With MACE-MPA-0 (machine-learned potential), we obtain for Lu3GeS2 [C2/c, #15] a Voigt–Reuss–Hill shear modulus of 51.72 GPa, a Young's modulus E in the Hill approximation of 129.6 GPa, a VRH Poisson's ratio of 0.253, a polycrystalline longitudinal sound velocity of 4.245 km/s, a polycrystalline shear wave velocity of 2.441 km/s and a θ_D from elastic constants of 292.1 K.
With r2SCAN, we obtain for Bi4HgZnRb4Cs4 [C2/m, #12] (under 1 GPa pressure) a m_e* of 0.26 m_0.
Calculations on FeSeO [P21/c, #14] (under 5 GPa pressure) with HSE06 yield a d_max from O to its first coordination shell of 2.108 Å and a volume strain ε_V of -3.127 %.
With r2SCANh, we obtain for Bi4As2Se3 [P-3m1] (+0.75% uniaxial strain along [1-100]) a calculated E_g^dir of 0.916 eV.
Calculations on Ti3S [P6322, #182] with PBEsol yield a formation energy of -0.70 eV/atom.
Calculations on HfN [P63/mmc] (-1.5% uniaxial strain along [0001]) with MS-PBEl (remark: doubtful) yield an average band velocity magnitude at E_F of 5.214 10⁵ m/s.
With r2SCAN, we obtain for Lu2O3 [Cmcm, #63] (under biaxial strain of -3% in the (010) plane) a power reflection coefficient at 589 nm of 13.68 %, a refractive index at 589 nm of 2.174, an absorption index k at 589 nm of 0.000, a refractive index at 193 nm of 2.575 and an absorption index k at 193 nm of 0.452. When unstrained Lu2O3 (Ia-3) is measured, the refractive index is 1.9349 (at 589 nm).
Calculations on PbIn2 [Fm-3m, #225] with r2SCAN+D3(BJ) yield an average band velocity magnitude at E_F of 7.624 10⁵ m/s.
Calculations on Zn3CoLa [Pm-3m, #221] with SevenNet-l3i5 (machine-learned potential) yield a bulk modulus of 82 GPa.
Calculations on Cd3Mg2S4Se [I-4m2, #119] with HSE06 yield a calculated electronic band gap of 2.77 eV.
Calculations on Co7Rh [P-6m2, #187] (under biaxial strain of -2.4% in the (11-20) plane) with r2SCAN yield a cell volume per atom of 11.1 Å³/atom.
Calculations on TaW3SSe7 [P3m1] with v2-sregTM yield an electronic density of states near the Fermi level (within about 0.4 eV) of 0.202 states/eV per atom.